First-principles data

When MgZn3O4 (P3m1) (+0.5% biaxial strain in the (0001) plane) is calculated with DFT (PBE), the strain energy E_s is 0.355 meV per atom and the mean in-plane normal stress in the tension-positive convention is 1.015 GPa.

When In2HfMnSi2 (P-3m1) is calculated with DFT (PBE), the formation enthalpy is 0.24 eV/atom.

We ran DFT-LDA on RbYCdN₂ (rubidium yttrium cadmium nitride) (Ima2, orthorhombic) (remark: doubtful: the gap is so narrow that the bands may be inverted) and found that its hole effective mass m_h* harmonically averaged over directions is 1.593 m0.

We ran HSEsol on an atomically thin sheet of V₂MoReSeS₇ (remark: doubtful) and found that its CBM depth below vacuum is 4.81 eV.